DFT results

baddeleyite-type hafnium oxide, W at the Hf position (W_{Hf}), net spin 0 μB at charge +2 and 1 μB at charge +1 by DD-r2SCAN → transition level ε(2+/+) measured from the VBM 3.12 eV, transition level ε(2+/+) measured down from the CBM 3.46 eV